Calculated properties

Compound  Space group  Case  Method  Result
GaSbAs2  P-4m2  on the lattice of GaAlAs2  GGA-PBEsol  calculated energy band gap 0.0 eV
MoPt2-type VPt2  -  -  GGA-PBEsol  lowest q = 0 optical phonon frequency ν_opt (minus sign if imaginary) 110.0 1/cm